Computed values

| formula | symmetry | system | theory | remark | result |
|---|---|---|---|---|---|
| beta-gallium(III) oxide | - | missing oxygen atom adjacent to a missing oxygen atom | PBE0 | - | charge-state transition level (+2/0) referenced to the VBM 3.32 eV |
| Co8Mg3La | R3m | - | r2SCAN+SOC | - | orbital moment per La atom (M ∥ c) -0.014 Bohr magnetons; orbital moment per La atom (M ∥ a) -0.019 Bohr magnetons |
| AuPd2La | Pmma | - | r2SCAN | - | La quadrupolar asymmetry parameter η_Q 0.50; electric field gradient (EFG) V_zz at gold nuclei -14.3 ×10²¹ V/m²; Au quadrupolar asymmetry parameter η_Q 0.05 |
| C12H14N4 | P-1 | - | r2SCAN+rVV10 and r2SCAN | - | e⁻ polaron eff. mass 2.2 m_0; hole polaron effective mass 4.4 m_0 |
| PtRhLaCa | Amm2 | - | r2SCAN | - | absolute value of the nuclear quadrupole coupling constant of lanthanum 13.9 MHz; highest-frequency La NQR line 2.80 MHz; electric field gradient (EFG) V_zz at platinum nuclei -17.3 ×10²¹ V/m²; Pt quadrupolar asymmetry parameter η_Q 0.96 |
| FeCoY2O6 | C2/m | - | r2SCAN+U | - | C44 74.3 GPa; C55 102 GPa; C66 34.0 GPa; C15 -21.0 GPa; C25 -28.5 GPa; C35 -34.3 GPa |
| GaCo3Ge2 | P6/mmm | - | r2SCAN+SOC | - | magneto-crystalline anisotropy energy density K_MCA 0.79 MJ/m³; MAE 0.14 meV per magnetic atom |
| chalcopyrite CdSiAs2 | I-42d | interstitial Si | HSE06 | - | charge-state transition level (+2/+1) referenced to the VBM 0.48 eV; charge-state transition level (+2/+1) under the CBM 0.95 eV; charge-state transition level (+1/0) referenced to the VBM 0.71 eV; charge-state transition level (+1/0) under the CBM 0.71 eV |
| Fe(C4H4N8)(SCN)2·2H2O | P-1 | - | r2SCAN+SOC | The undoped crystal's own electrons and holes change the coefficient by 10 μV/K or more up to 10¹⁹ per cm³ at 600 K and up to 10²⁰ at 900 K, and the second set's often at heavier doping and lower temperature too. Those values hang on the gap, and on giving electrons and holes the same relaxation time. r2SCAN usually makes a gap too narrow; The holes are so heavy that they may hop rather than move in bands, which the calculation assumes | n_i(300 K) 1.3e+15 cm⁻³ |
| CmCl3 | P63/m | - | r2SCAN+SOC | - | magneto-crystalline anisotropy energy density K_MCA -1.51 MJ/m³; MAE -0.95 meV per magnetic atom |
| Y2HfInN | P4/mmm | - | r2SCAN | - | absolute value of the nuclear quadrupole coupling constant of nitrogen 1.10 MHz; highest-frequency N NQR line 0.824 MHz |
| defect spinel Ti3Zn2O8 | - | electron carriers | HSE06+SOC | - | largest ratio of power factor to scattering time at 900 K 14 ×10¹⁰ W/(m K² s) |
| FrIrTeO6 | Imma | - | r2SCAN | With all its spins parallel, the crystal lies 35 meV per spin above this order in r2SCAN, which is far more than in the model. So its spins don't follow the model, and none of these values can be relied on | Curie-Weiss temperature θ_CW 16 K |
| MgCa5Te6 | C2/m | manganese dopant on a magnesium site, defect formation energy minimized over growth conditions | r2SCAN+rVV10 with HSE06 band edges | - | energy of formation for net charge +2 with the electron chemical potential at the VBM 0.69 eV; energy of formation for net charge +1 with the electron chemical potential at the VBM 0.27 eV; energy of formation for net charge 0 with the electron chemical potential at the VBM 0.20 eV |
| AuCsI2Br | I4/mmm | - | r2SCAN+rVV10 shifted to the HSE06 gap | - | direct absorption coefficient at 589 nm 31 per μm |
| Al7BN8 | Cm | V on Al's site, site 4b at 0.34 0.24 0.17 | r2SCAN with HSE06 band edges | - | charge-state transition level (+2/+1) referenced to the VBM 2.36 eV; charge-state transition level (+2/+1) under the CBM 2.72 eV; charge-state transition level (+1/0) referenced to the VBM 2.65 eV; charge-state transition level (+1/0) under the CBM 2.44 eV |
| MnAu2(CN)8·8H2O | P-1 | - | r2SCAN+rVV10 | - | Mn quadrupolar asymmetry parameter η_Q 0.27 |
| CoFe2Ti3 | P-3m1 | - | r2SCAN+SOC | - | magneto-crystalline anisotropy energy density K_MCA 0.0004 MJ/m³; MAE 0.0001 meV per magnetic atom |
| BaAsSe3 | P21/c | - | r2SCAN+rVV10 and r2SCAN | - | e⁻ polaron eff. mass 4.2 m_0 |
| WSnCu6S8 | F-43m | - | r2SCAN | - | hole polaron effective mass 1.2 m_0 |
| amorphous Al0.9Y0.1O0.91N0.39 on 4H-SiC | - | - | r2SCAN | a learned potential made the glass | volumetric mass density of the gate dielectric 3.311 g/cm3; insulator's high-frequency relative permittivity ε_∞ 3.376 |
| R-3c AlF3(01-12) on Fm-3m PbSe(100) | - | - | r2SCAN+rVV10 with HSE06 band edges | this method missed its lab check | ΔE_c (film relative to the substrate) 1.39 eV |
| Zn3Au2CuHf3 | P-62m | - | r2SCAN | - | electric field gradient (EFG) V_zz at hafnium nuclei 10.2 ×10²¹ V/m²; Hf quadrupolar asymmetry parameter η_Q 0.33; absolute value of the nuclear quadrupole coupling constant of hafnium 835 MHz; highest-frequency Hf NQR line 177 MHz |
| Cr2S2BrCl | Pmm2 | - | r2SCAN+rVV10 shifted to the HSE06 gap | - | direct absorption coefficient at 589 nm 8.1 per μm |
| La5YAg4 | P4/mmm | - | r2SCAN | - | electric field gradient (EFG) V_zz at yttrium nuclei 4.72 ×10²¹ V/m² |
| Zn4TiZr3 | P4/mmm | - | r2SCAN+SOC | - | orbital moment per Ti atom (M ∥ c) -0.005 Bohr magnetons; orbital magnetic moment of titanium with spins along the b axis -0.013 Bohr magnetons |
| SnGaPdIrSr | P4/nmm | - | r2SCAN | - | absolute value of the nuclear quadrupole coupling constant of iridium 433 MHz; highest-frequency Ir NQR line 217 MHz |
| RuSi4P4 | P1 | - | r2SCAN | - | rms displacement u_rms of P along [100] at T = 298 K 0.065 Å; root mean square displacement (RMSD) of P along the crystallographic b axis at 298 K 0.064 Å; r.m.s. amplitude of thermal vibration of P along the c-axis at T = 298 K 0.064 Å |
| Zn7Au2Zr3 | R-3m | 197Au Mössbauer resonance | r2SCAN | - | nuclear quadrupole splitting of Au -0.75 mm/s; electric field gradient (EFG) V_zz at gold nuclei -7.07 ×10²¹ V/m²; Au quadrupolar asymmetry parameter η_Q 0.00 |
| Ir2Rh9Fe | P4/mmm | - | r2SCAN+SOC | - | orbital moment per Fe atom (M ∥ a) 0.055 Bohr magnetons; orbital magnetic moment of iron with spins along the b axis 0.057 Bohr magnetons |
| Zr5InGa2 | I4/mcm | - | r2SCAN | - | magnetic Curie temperature 216 K; mean-field ordering temperature 357 K; Curie-Weiss temperature θ_CW 355 K |
| Au2Pd9Zr | P4/mmm | 197Au Mössbauer resonance | r2SCAN | - | nuclear quadrupole splitting of Au 0.16 mm/s; electric field gradient (EFG) V_zz at gold nuclei 1.49 ×10²¹ V/m²; Au quadrupolar asymmetry parameter η_Q 0.00 |